Simulation summary

| Crystal | Space group | System | experimental value | Functional | Ionization potential [eV] |
|---|---|---|---|---|---|
| rhombohedral (CO2)(TeF6) | #148 | (10-14)-oriented surface | - | r2SCAN+rVV10 | 9.36 |
| cubic IrPS(100) | #198 | - | - | r2SCAN+rVV10 | 5.28 |
| orthorhombic Sr2Zn3O5(010) | #71 | - | - | r2SCAN | 4.41 |
| trigonal MgBe2N2(01-11) | #164 | - | - | r2SCAN | 4.14 |
| orthorhombic AlHfF7(110) | #62 | - | - | r2SCAN | 10.17 |
| tetragonal Cu2HfO4(110) | #88 | - | - | r2SCAN+U | 5.62 |
| pyrite-type SiO2 | Pa-3 | (210) surface | SiO2 (amorphous): ionisation energy 9.4 eV | r2SCAN | 7.37 |
| orthorhombic NiAl2GeO6(010) | #33 | - | - | r2SCAN+U | 7.07 |